Simulation summary

crystal  symmetry  system  method  remark  result
the reaction Al(CH3)2Cl2* → Al(CH3)2Cl* + Cl* on Al/Cu-terminated η2-CuAl(001) (axes b < c < a)  -  -  optB88-vdW//rev-vdW-DF2  this method puts whole depositions too far uphill  Δ$_{r}$E for separately adsorbed species -0.13 eV
F on O's site in amorphous In-Ga-Zn oxide (In:Ga:Zn = 1:4:1)  -  at an O site originally bonded to Ga at 1.82 Å, Ga at 1.83 Å, Zn at 2.02 Å  r2SCAN  a learned potential made the glass; not checked against measurements; one site in one model; one of its charges may have a lower form; the ion has left its site, so it's more like an interstitial near a neutral vacancy; it settled at another place or with other bonds; includes a lasting rearrangement of the glass  E$_{CBM}$ - E(+1/−1) -0.70 eV
loss of one H atom from adsorbed CH$_{3}$CH$_{2}$OH to the Ru(0001) surface, leaving CH$_{3}$CH$_{2}$O* and H*, at a CH$_{3}$ precoverage of 5.9 per nm²  -  A = 1.02 nm²  harmonic transition-state theory on optB88-vdW//rev-vdW-DF2  the same calculation in rev-vdW-DF2 missed its lab check on clean surfaces' barriers; any barrier to entering the layer is left out  base-10 logarithm of the reaction probability per incident gas molecule at 300 °C, if not blocked by the layer -2.2
W(CH$_{3}$) adsorbed on the Si-terminated (112) surface of tetragonal WSi$_{2}$ precovered with Si at 14.5 nm⁻²  -  A = 1.24 nm²  r2SCAN+rVV10//rev-vdW-DF2  the same calculation in rev-vdW-DF2 missed its lab check on clean surfaces; the surface itself rearranges; the search may have missed a lower arrangement of the layer  energy of formation from W(s), CH$_{4}$(g) and H$_{2}$(g) 1.06 eV; change in adsorption energy relative to the clean surface (positive = weaker binding) 0.10 eV
amorphous In$_{2}$O$_{3}$ (a-In$_{2}$O$_{3}$)  -  O atom (bonded to 4 In; 3.91 Å from the defect) at interstitial H (charge +1; as a hydroxyl; nearest metals In at 2.4 Å, In at 2.4 Å, In at 2.5 Å, In at 2.7 Å and In at 3.5 Å)  LAK on r2SCAN geometries  such values missed their lab check; a learned potential made the glass; the structure isn't a minimum in HSE06  ¹⁷O NMR quadrupolar coupling parameter C_Q -1.38 MHz
m-HfO$_{2}$  -  Hf-site Y adjacent to Hf-site Nb, charge -1, spin 1/2, about C1 symmetry, nucleus: Y with 7 O at 2.17 to 2.36 Å, part of the defect, 3.3 Å from the atom with the most spin  HSE06  hardly checked against measurements for such a metal; the isotropic part lacks core polarization  isotropic hyperfine constant a of yttrium-89 -1.61 MHz; ⁸⁹Y dipolar hyperfine coupling constant T (A∥ = A$_{iso}$ + 2T) -0.17 MHz
OH-terminated amorphous SiO$_{2}$ (4.1 OH nm⁻²)  -  C atom (in C4H10AlO; bonded to H, O and 2 C) of the adsorbed product of the step O-H* + AlMe2(OiPr) → O-AlMe(OiPr)* + CH4, adsorbed at an areal density of 0.69/nm²  HSE06 ΔSCF on r2SCAN+rVV10 geometries  not checked against measurements; one small patch, and a learned potential made the glass; the surface is metastable, as it has a lower form; the product may have lower forms  C 1s core-level shift with respect to C bound to H, O and 2 C in gas-phase dimethylaluminum isopropoxide 0.05 eV
fluorinated m-ZrO$_{2}$($\bar{1}$11) with 18.0 F/nm²  -  reaction Zr(acac)3* + F* → Zr vacancy + ZrF(acac)3(g) at a top Zr atom (originally bonded to 6 F; already out on the surface, 6.4 Å from its lattice site), reconstructed surface, 1.33 nm² cell  rev-vdW-DF2//r2SCAN+rVV10  not checked against measurements; crowded by its periodic images; the surface has many rebuilt forms, and lower ones may exist; the surface is metastable, as it has a lower form  desorption energy (E$_{des}$) of the etch product 3.33 eV
N$_{2}$H$_{4}$* → NH$_{2}$NH* + H* on Ir(211) precovered with 12.8 F/nm²  -  A = 1.09 nm²  harmonic transition-state theory on r2SCAN+rVV10//rev-vdW-DF2  the same calculation in rev-vdW-DF2 missed its lab check on clean surfaces' barriers; the layer rearranges into a higher form than its reference, and a lower one may exist  log10 k$_{f}$(200 °C) in s⁻¹ -4.7; log10 k$_{f}$(300 °C) in s⁻¹ -1.6; log10 k$_{f}$(400 °C) in s⁻¹ 0.7
HfSiO$_{4}$  I4$_{1}$/amd  Hf-site Fe, charge +1, spin 7/2, about C1 symmetry, nucleus: Si with 4 O at 1.60 to 1.66 Å, 3.32 Å from the atom with the most spin  PBEsol on HSE06 geometries  not a gapped ground state in this method  N↑ − N↓ in the atom's Voronoi cell -0.002 electrons
La at the Σ7 (321)[$\bar{1}$11] symmetric tilt grain boundary in bcc Mo  -  solute on the Mo site 3.6 Å away from the interface plane, boundary area of 0.93 nm² per solute atom  r2SCAN  this method missed its lab check  segregation energy ΔE$_{seg}$ from a bulk Mo substitutional site (negative if bound) -0.78 eV
hexagonal La$_{2}$O$_{3}$  P$\bar{3}$m1  H interstitial adjacent to La-site Si, charge +2, C1 but nearly Cs symmetry, atom: the defect's H, with 1 O and 3 La as neighbours  r2SCAN  may depend on the cell's size and k-points  Einstein wavenumber ν̃_E in the stiffest direction with the remaining atoms held fixed 3457 1/cm; second-highest vibrational wavenumber from the single-atom partial Hessian (all other atoms frozen) 824 1/cm; Einstein-oscillator wavenumber ν̃_E for one atom vibrating along its axis of smallest force constant in an otherwise rigid lattice 644 1/cm
acid hydrolysis of the Ga–O bond in the Ga$_{2}$O$_{3}$ cluster model Ga(OH)F(H$_{2}$O)-OGa(OH)$_{2}$(H$_{2}$O) by aqueous H$_{3}$O⁺  -  microsolvated by 3 additional H2O, c(etchant) = 1 mol/L, bond hydrolysis  ωB97M-V/C-PCM//B3LYP-D4  this method missed its lab check; the change with temperature is unreliable; the metal has fewer neighbors than in many solids, so may react far more easily than its film; the metal may hold too few waters; ωB97M-V's barriers on metals are below measured ones; forms with a further bridge, which can be much lower, were left out  log10 of the reaction rate per bond in 1/s from the Eyring equation at 80 °C with 1 M etchant 2.8; log10 of the reaction rate per bond in 1/s from the Eyring equation at 160 °C with 1 M etchant 4.5
a-InGaZnO (In:Ga:Zn = 3:1:1)  -  In atom (neighbours O at 2.07, 2.15, 2.21 and 2.34 Å; nearest metal In at 3.02 Å; 2.2 Å from the defect) with the most spin in its sphere at an O vacancy holding one H (charge 0; as H on metal; the missing O was bonded to 1 In and 3 Zn; nearest metals Zn at 2.0 Å, Zn at 2.0 Å, In at 2.2 Å, Zn at 2.8 Å and In at 3.0 Å)  r2SCAN  not checked against measurements; a learned potential made the glass; it may ionize in a larger cell; this method's Ga and In couplings were 30 to 70% too small in two measured radicals; the isotropic part lacks core polarization; this form is never the stable one in HSE06  ¹¹⁵In hyperfine tensor average (A$_{xx}$ + A$_{yy}$ + A$_{zz}$)/3 2263 MHz; ¹¹⁵In HFCC (smallest-magnitude principal component) 2209 MHz; second-strongest principal hyperfine coupling to the indium-115 nucleus 2214 MHz; largest-magnitude principal value of the ¹¹⁵In hyperfine tensor 2365 MHz
gallium zinc oxide (amorphous, 5 Ga per 1 Zn)  -  Ga atom (with a share of the trapped electrons; neighbours O at 1.91, 1.92, 2.10 and 2.17 Å; nearest metal Ga at 2.40 Å; 4.66 Å from the defect) at interstitial H (charge -1; as a hydroxyl; nearest metals Ga at 2.3 Å, Ga at 2.4 Å, Ga at 2.4 Å, Zn at 2.7 Å and Ga at 3.1 Å)  HSE06 ΔSCF on r2SCAN geometries  not checked against measurements; a learned potential made the glass; metals trap two of the electrons; includes a lasting rearrangement of the glass; without the cell's charged background, about 0.2 eV higher per unit of positive charge  Ga 2p binding energy relative to the average for gallium in the defect-free film -0.48 eV
atomic H adsorbed on Al-terminated θ-CuAl2(001) precovered with 2.2 hfac per nm²  -  1.83 nm² cell, hfac: hexafluoroacetylacetonate  rev-vdW-DF2  this method missed its lab check on clean surfaces; the layer rearranges into a lower form than its reference; the search may have missed a lower arrangement of the layer  formation energy referenced to gas-phase H$_{2}$ -0.17 eV
H$_{3}$PO$_{4}$-assisted reaction of H2O with Si(SiH$_{3}$)$_{2}$F-H (Si cluster model) that breaks the Si–H bond in aqueous solution  -  3 extra explicit H2O, [etchant] = 1 M, associative pathway  LC-ωPBE-D3(BJ)/SMD//B3LYP-D4  this method missed its lab check  Gibbs free energy of association of the separated reactants into the reactant complex at 25 °C 7.9 kJ mol⁻¹; activation free energy from the separated reactants to the first transition state (Si–O bond formation) at 25 °C 86.6 kJ mol⁻¹; free energy of intermediate 1 (adduct) at 25 °C with respect to the separated reactants 61.1 kJ mol⁻¹; Gibbs free energy of the second intermediate (adduct) relative to the separated reactants at 25 °C 60.5 kJ mol⁻¹; free energy of the third TS referenced to infinitely separated reactants (Si–H breaks and H transfer) at 25 °C 82.7 kJ mol⁻¹; Gibbs free energy change from the separated reactants to the product complex at 25 °C -45.8 kJ mol⁻¹
surface reaction SiH$_{3}$N(CH$_{3}$)$_{2}$(a) → N(CH$_{3}$)$_{2}$(a) + SiH$_{3}$(a) on Si-terminated TaSi$_{2}$(10$\bar{1}$2) with F preadsorbed at 15.7 atoms nm⁻²  -  A = 1.53 nm²  rev-vdW-DF2  this method missed its lab check on clean surfaces' barriers; the layer has a lower arrangement that the search missed; the barrier may be too high, as the path starts above the reactants' lowest state; the surface itself rearranges; counts from the reactant's rearranged layer; the top may be too high, as its layer is in a higher form than the reactant's; the search may have missed a lower arrangement of the layer; may include a further rebuilding of the surface; only an estimate, as no saddle converged  energy of the activated complex relative to the reactant in the gas phase 1.24 eV
amorphous InGaZnO$_{4}$ (a-InGaZnO$_{4}$)  -  H atom (neighbours Zn at 1.73 Å (which has 4 O), In at 1.77 Å (4 O); nearest O at 2.38 and 2.48 Å) at an O vacancy with one H 2.7 Å away (charge -1; as H on metal; the missing O was bonded to 1 In and 2 Zn; the metals nearest to the vacant site are Zn at 1.2 Å, Zn at 1.8 Å, In at 2.3 Å, Ga at 2.9 Å and Ga at 2.9 Å)  r2SCAN  such values missed their lab check, which had only other elements; a learned potential made the glass; metals trap two of the electrons, and in HSE06 such forms are almost never as stable as charge +1  ²H QCC (C_Q) 0.086 MHz; electric-field-gradient (EFG) asymmetry η 0.05
non-crystalline ZrSiO$_{4}$  -  one Ar atom, at one cell's bottleneck, in a ring of 3 Zr, 4 Si and 7 O atoms, centred 1.46 Å from the nearest atom of the undisturbed glass, closest contact Ar to O 2.47 Å, at the transition state  r2SCAN+rVV10  a learned potential made the glass; bonds of the glass change  harmonic wavenumber ν̃ of the highest-frequency guest mode in a rigid glass matrix 330 1/cm; harmonic vibrational frequency of the guest's 2nd highest mode with the glass atoms frozen 230 1/cm
a-InGaZnO (In:Ga:Zn = 3:2:1)  -  In atom (bonded to 6 O at 2.10 to 2.32 Å), sample 8, generated by quenching, no defect introduced  r2SCAN  such values missed their lab check, which had only other elements; a learned potential made the glass  ¹¹⁵In quadrupolar coupling constant C_Q -160 MHz; electric-field-gradient (EFG) asymmetry η 0.49
diamond (C)  -  substitutional N adjacent to substitutional As, charge +1, spin 1/2, about Cs symmetry, nucleus: C with 4 C at 1.53 to 1.55 Å, 2.33 Å from the atom with the most spin, mean of 2 alike  HSE06  -  ¹³C isotropic hyperfine parameter a$_{iso}$ 39.9 MHz; axial component b of the carbon-13 hyperfine tensor (A∥ = a + 2b) 3.80 MHz; N↑ − N↓ in the atom's Voronoi cell 0.034 electrons; PAW-sphere s spin population of the atom 0.006 electrons; net p-electron spin within the atom's projector augmented-wave sphere 0.017 electrons
one P atom on free-standing monolayer H-phase WS$_{2}$ with the closest cross-face pair of S vacancies  -  -  RPBE-D3(0) on r2SCAN+rVV10 geometries  r2SCAN+rVV10 missed the one such barrier measured; bonds of the sheet break open; only between two bound sites, not for getting free; leaving the opening costs more; partly strain, at r2SCAN+rVV10's lattice constant  sheet-crossing barrier E$_{b}$ referenced to the landing site 2.48 eV
NH/TiN(111) (1 ML, bulk-continuation N sites)  -  N atom (in NH3, which has no bond to the surface; bonded to 3 H; accepting an H bond from N, donating an H bond to N) of reacted NH2 (turned into NH3 (with H from the slab, with no bond to the surface)), adsorbed at an areal density of 1.08/nm²  r2SCAN ΔSCF on r2SCAN+rVV10 geometries  not checked against measurements; an idealized termination; other products may be lower  initial-state N 1s binding energy shift (vs. N bound to 3 H in gaseous NH$_{3}$, work function of the adsorbate-free surface added) -0.81 eV
amorphous In-Ga-Zn oxide (In:Ga:Zn = 2:1:3)  -  O atom (bonded to 3 In at 2.05 to 2.10 Å), defect-free, quenched sample 7  HSE06 on r2SCAN geometries  such values missed their lab check; a learned potential made the glass  ¹⁷O NMR quadrupolar coupling parameter C_Q 5.82 MHz
β-Si3N4(0001) with 6.0 NH2 and 6.0 NH per nm²  -  band of the antisymmetric Si-N stretch of N bonded to Hf and two Si (one mode per cell) at the reacting site after the step N-HfCl2(NH2)* + NH3 → N-HfCl(NH2)2* + HCl (earlier: HfCl4 binds at N-H and loses Cl as HCl, then NH3 replaces the grafted group's Cl with NH2, releasing HCl), 1.5 nm² cell  PBEsol  the product may have lower forms  d$_{avg}$ of the bonds involved in the stretching mode 1.693 angstrom
formation of N$_{2}$* and O* from N$_{2}$O* on the Rh(111) slab with Cp preadsorbed at a surface density of 1.9 nm⁻²  -  A = 1.57 nm²  optB88-vdW//rev-vdW-DF2  the same calculation in rev-vdW-DF2 missed its lab check on clean surfaces' barriers  reaction barrier measured from the adsorbed reactant 0.05 eV; reverse barrier referenced to the products adsorbed separately 2.45 eV; energy of the activated complex relative to the reactant in the gas phase -0.80 eV
MgZn$_{7}$Se$_{8}$  F$\bar{4}$3m  Mg-site Ba, ordered alloy, under the most favorable growth conditions for the defect, Δμ_Ba = -4.69 eV and Δμ_Mg = -2.86 eV relative to the elemental phases  r2SCAN with HSE06 band edges + a polaron self-interaction correction  not converged with the cell's size; not checked against measurements  E$_{form}$ at the VBM (q = +1) 2.06 eV
pre-reaction complex of the gas-phase ligand exchange MoI$_{4}$ + SiCl$_{4}$ → MoClI$_{3}$ + SiCl$_{3}$I  -  triplet electronic state  ωB97X-D3(BJ)  -  r_Si–I (bond formed during the reaction) 4.20 angstrom; silicon-iodine bond order from Mayer analysis for the bond that the reaction forms 0.00
N diffusion along the coherent interface of Rh(111) with Ru(0001)  -  surface cell ratio 1:1, misorientation 0°, Ru strain ε1 = -0.6%, ε2 = -0.6%  r2SCAN  this method missed its lab check; an idealized interface  relative energy of substitutional N, referenced to the most stable N state there 1.19 eV; energy of the N interstitial relative to the lowest-energy N configuration there 0.00 eV
Si  -  substitutional Se adjacent to substitutional Se, charge-state-specific ground-state geometry  DD-r2SCAN  -  relaxation volume for q = +2, E$_{F}$ at the VBM 11.9 Å³; trace of the relaxation volume tensor for q = +2, E$_{F}$ at the CBM 6.4 Å³; change in formation energy per unit tensile biaxial strain in the (001) plane for charge state +2 with the Fermi level at the valence band maximum -93 meV/%; minimum ∂E$_{form}$/∂ε over orientations, uniaxial tension along [110] with lateral relaxation, charge state +2, Fermi level at E$_{v}$ -103 meV/%; strain coefficient of the formation energy (tension positive) for uniaxial loading along [110] with free lateral relaxation, most positive over orientations, charge +2, Fermi level at E$_{V}$ 17 meV/%
an O vacancy with 2 N in place of 2 O beside it near the interface of amorphous SiO2 on amorphous InGaZnO4  -  0.7 Å into the amorphous InGaZnO4 from interface 2  HISS  one site in one model; a lower structure may be missing; its depth differs with its charge; not checked against measurements  passivation reaction energy (exothermic negative), chemical potentials from N$_{2}$ and O$_{2}$ molecules, Fermi level at midgap of amorphous InGaZnO$_{4}$ 9.91 eV